compound, space group, system, theory, remark, result
In-doped wurtzite GaN with In on 33.3% of cation sites, -, "(0001) film, biaxial strain ε = 0%, one quasi-random cation arrangement in a Ga32In16N48 cell", r²SCAN+rVV10, not checked against measurements, static permittivity perpendicular to c (at fixed strain) 10.70; static permittivity along c (at fixed strain) 11.85
Ru(0001) surface with a 1/4 ML p(2×2) oxygen adlayer in hcp hollow sites, -, "surface O atom (bonded to 3 Ru, and to Mo of the adsorbate; 0.3 Å above the adsorbate-free surface's top heavy atom) beside intact adsorbed MoO2Cl2, adsorbed at a surface density of 0.99 × 10¹⁴ per cm²", RPBE ΔSCF on r²SCAN+rVV10 geometries, "its lab check passed, but had no case like this; at best metastable, as a reacted form is lower", "core-level O 1s binding energy (from the Fermi level, calibrated to one measured line) 530.57 eV"
rutile-phase TiO2 containing 4 Al in place of Ti and 2 vacant O sites per 12 formula units, -, "one quasi-random cell, stress-free, space group Pm, the ideal rutile cell's axes a ≤ b", DFT (LDA), not checked against measurements, lattice constant a 4.501 Å; lattice constant b 4.501 Å; lattice constant c 2.913 Å; volume per formula unit 29.47 Å³; largest deviation of a cell angle from 90° 2.8 degrees
orthorhombic Cu2GeS3, Imm2, "r²SCAN geometry, a < c < b setting", PBEsol + Boltzmann transport with a constant mean free path, "the same calculation in r2SCAN missed its lab check; its Fermi surface is small, so slight doping could change this greatly; it has a gap, or nearly one, in some functional, so may be no metal; a component's sign depends on the scattering that is assumed; so anisotropic that a polycrystal's value can lie far from the mean", ordinary weak-field Hall coefficient at 295 K (negative if electron-like) (field along a) -243 ×10⁻¹⁰ m³/C; ordinary weak-field Hall coefficient at 295 K (negative if electron-like) (field along b) 136 ×10⁻¹⁰ m³/C; ordinary weak-field Hall coefficient at 295 K (negative if electron-like) (field along c) -170 ×10⁻¹⁰ m³/C; ordinary weak-field Hall coefficient at 295 K (negative if electron-like) (averaged over directions) -92.6 ×10⁻¹⁰ m³/C
amorphous In-Ga-Zn oxide (In:Ga:Zn = 2:1:3), -, "O atom (bonded to 2 In and 1 Zn; 3.51 Å from the defect) at interstitial H (charge +1; as a hydroxyl; nearest metals In at 2.3 Å, Zn at 2.5 Å, In at 2.6 Å, Zn at 3.0 Å and In at 3.1 Å)", DFT-r2SCAN, "not checked against measurements; a learned potential made the glass; without the cell's charged background, about 0.2 eV higher per unit of positive charge; with the core hole its sign may differ", initial-state O 1s binding-energy shift (relative to its element's mean in the defect-free film) -0.30 eV; initial-state O 1s binding-energy shift (relative to the same atom without the defect) 0.05 eV
"OH-terminated m-HfO2(-111) (terminal OH: 2.3 nm⁻², bridging OH: 2.3 nm⁻²)", -, "B atom (in B2H6; bonded to 3 H, and to O of the surface) of reacted B2H6 (rearranged), adsorbed at a surface density of 0.76 × 10¹⁴ per cm²", PBEsol ΔSCF on r²SCAN+rVV10 geometries, "its lab check passed, but had no case like this; other products may be lower", "core-level B 1s binding energy (from the vacuum level of the adsorbate-free surface, calibrated to one measured line) 195.70 eV"
amorphous In-Ga-Zn oxide (In:Ga:Zn = 1:3:2), -, "O atom (bonded to 1 In and 2 Ga; to 2 In and 2 Ga without the defect; 2.80 Å from the defect) at interstitial H (charge -1; as H on metal; nearest metals In at 1.7 Å, Zn at 1.9 Å, Ga at 2.3 Å, Ga at 2.9 Å and In at 3.3 Å)", LAK on r²SCAN geometries, such values missed their lab check; a learned potential made the glass; usually not the lowest form at this charge, quadrupole coupling C_Q of ¹⁷O 5.23 MHz
C on O's site in free-standing monolayer BiOCl, -, -, r²SCAN+rVV10, one charge is never the lowest in HSE06 (negative U); such values missed their lab check, transition level above valence band (+2/+1) 2.06 eV; transition level below conduction band (+2/+1) 1.13 eV; transition level relative to the vacuum level (+2/+1) -5.65 eV; transition level above valence band (+1/0) 1.90 eV; transition level below conduction band (+1/0) 1.29 eV; transition level relative to the vacuum level (+1/0) -5.81 eV
low-density non-crystalline InGaZnO4 (mass density 4.75 g/cm³), -, "Zn atom (neighbours O at 1.90, 1.94, 1.95 and 2.25 Å; nearest metal Ga at 3.06 Å; 2.4 Å from the defect) at interstitial H (charge +1; as a hydroxyl; nearest metals Zn at 2.4 Å, Zn at 2.4 Å, Ga at 2.7 Å, In at 2.9 Å and Zn at 3.4 Å)", DFT-r2SCAN, "not checked against measurements; a learned potential made the glass; without the cell's charged background, about 0.2 eV higher per unit of positive charge; with the core hole its sign may differ", initial-state Zn 1s binding-energy shift (relative to its element's mean in the defect-free film) 0.07 eV; initial-state Zn 1s binding-energy shift (relative to the same atom without the defect) 0.53 eV
organosilicate glass (SiCOH) with one methyl group to three Si (modelled as Si30C10O55H30), -, "reaction Si-O + HCl → Si-Cl + H-O of one molecule with one Si-O bond, at one 1.62 Å bond picked as typical, with the attacked Si bonded to 4 O, and the leaving O to 2 Si at an angle of 137° to the bond", PBE0-D3(BJ) on r²SCAN+rVV10 geometries, the same calculation in r2SCAN+rVV10 missed its lab check on reaction energies; the glass is a bond-switching model, "reaction energy (from the free gas and the empty glass, negative if favourable) 1.10 eV"
"wurtzite AlN doped with 25% Y on the cation sites, with the dopants aligned in continuous columns along the c axis", -, "σ = 0, Al36Y12N48 cell, uniform +P → layered hexagonal → −P switching", DFT-r2SCAN, the same calculation in r2SCAN+rVV10 missed its lab check; real films switch at far lower fields, intrinsic coercive field from the path's steepest slope (forward) 33.5 MV/cm; intrinsic coercive field from the path's steepest slope (backward) 33.5 MV/cm
"Rh_6 supported on CH3-passivated Si(111), every top-layer Si atom capped by a single CH3", -, -, r²SCAN+rVV10, "this method missed its lab check; reactions weren't searched for, so a lower one may exist", "energy of a form that breaks surface bonds, relative to the lowest intact form -0.39 eV"
oxidation of the silicon model compound Si(SiH3)3–H at the Si–H bond with ClO⁻ in water, -, "etchant conc. 1 M, 3 added explicit waters, alternate to the lowest path located, single-step oxidation mechanism", ωB97M-V/C-PCM//B3LYP-D4, this method missed its lab check, Gibbs energy barrier at 25 °C (largest rise from the reactants or any minimum reached first) 98.0 kJ/mol
Mg-doped wurtzite ZnO with Mg on 33.3% of cation sites, -, "(0001) film, ε_xx = ε_yy = +3%, single SQS cell (Zn32Mg16O48), single ferroelectric domain", r²SCAN+rVV10, this method missed its lab check, "piezoelectric constant d33,f of a clamped film (along its normal) 19.41 pm/V"
ZrSiO4 in non-crystalline form, -, "reaction Si-O + H2O → Si-OH + H-O of one molecule with one Si-O bond, at one 1.58 Å bond picked as typical, with the attacked Si bonded to 4 O, and the leaving O to 1 Si and 1 Zr at an angle of 140° to the bond, before the molecule comes", r²SCAN+rVV10, a learned potential made the glass, Bader charge of the attacked Si 3.24 e; Bader charge of the leaving O -1.46 e
electron-induced heterolytic cleavage FSO3H → SO2(OH)⁺ + F⁻ in the gas phase, -, parent molecule: fluorosulfonic acid, PBE0-D3(BJ)//ωB97X-D3(BJ), not checked against measurements, thermochemical threshold energy at 0 K 10.83 eV
"fluorinated bixbyite In2O3(111), with 3.4 bridging F per nm², after adsorbing 2.3 HF per nm²", -, 1.78 nm² cell, HSE06//r²SCAN+rVV10, "a rebuilt layer, which a real surface needn't reach", highest occupied level of the slab (relative to vacuum) -8.17 eV; lowest unoccupied level of the slab (relative to vacuum) -5.32 eV
the gas-phase dissociative ionization e⁻ + WF4Cl → WF4 + Cl⁺ + 2 e⁻, -, -, ωB97M-V//ωB97X-D3(BJ), not checked against measurements, thermochemical threshold energy at 0 K 16.15 eV
amorphous In-Zn-O with In:Zn = 1:1, -, "In atom (bonded to 5 O; 3.51 Å from the defect) at an O vacancy holding one H (charge +1; as H on metal; the missing O was bonded to 1 In and 3 Zn; nearest metals Zn at 1.7 Å, In at 2.2 Å, Zn at 2.4 Å, Zn at 2.5 Å and In at 3.3 Å)", LAK on r²SCAN geometries, "such values missed their lab check, which had only other elements; a learned potential made the glass", quadrupole coupling C_Q of ¹¹⁵In 163 MHz
Mo(NH3)(OH)* decomposition to Mo(NH2)(OH)* + H* over Mo/N-terminated β-Mo2N(001), -, -, harmonic transition-state theory on r²SCAN+rVV10//rev-vdW-DF2, the same calculation in rev-vdW-DF2 missed its lab check on barriers, log10 of the forward rate constant in s⁻¹ (200 °C) 7.2; log10 of the forward rate constant in s⁻¹ (300 °C) 8.1; log10 of the forward rate constant in s⁻¹ (400 °C) 8.8
O2 on clean C54-TiSi2(001), -, "adsorbed without dissociation, 0.64/nm²", rev-vdW-DF2, "not checked against measurements; the thin slab distorts; the surface is metastable, as it has a lower form; at best metastable, as a reacted form is lower in r2SCAN+rVV10", adsorption energy (negative if bound) -3.61 eV
AbA BcB-stacked MoS2 bilayer at 0° twist, -, "under 0.5 GPa of vertical compressive stress, atomic planes lettered upward, capitals mark anions", r²SCAN+rVV10, not checked against measurements, valence band maximum relative to the vacuum above (at Γ) -5.698 eV; share of the valence band maximum on layer 1 from the bottom 46 %; share of the valence band maximum on layer 2 from the bottom 54 %; conduction band minimum relative to the vacuum above (at K) -4.449 eV; share of the conduction band minimum on layer 1 from the bottom 100 %; share of the conduction band minimum on layer 2 from the bottom 0.00 %
O vacancy with added H and OH near the interface of amorphous SiO2 on amorphous InGaZnO4 (model 2), -, "within non-crystalline SiO2, 5.7 Å from interface no. 1", DFT-HSE06, one site in one model; shallow levels aren't counted; a lower structure may be missing, stable charge across the gap of amorphous InGaZnO4 0.00 e
single Ni-for-Rh substitution in the uppermost atomic plane of Rh(110), -, -, BEEF-vdW on rescaled rev-vdW-DF2 geometries, the same calculation in rev-vdW-DF2 missed its lab check on pure metals, "substitution energy (Ni taken from ferromagnetic solid Ni, Rh returned to solid Rh) -0.07 eV; segregation energy (from the like site 5.2 Å deep, negative if this site is favored) -0.21 eV"